Calculated properties

reaction Pt(CH3)3Cp(g) + 8 HCOOH(g) → Pt(s) + 16 CO(g) + 15 H2(g) by CCSD(T) with measured sublimation enthalpies => reaction enthalpy at 298 K 10.29 eV
reaction Ru(cymene)(chd)(g) + 21/2 CH3OH(g) → Ru(s) + 21/2 CO(g) + 16 CH4(g), chd: 1,3-cyclohexadiene, cymene: p-cymene by ωB97M-V with measured sublimation enthalpies (remark: this method missed its lab check) => reaction enthalpy at 298 K -4.03 eV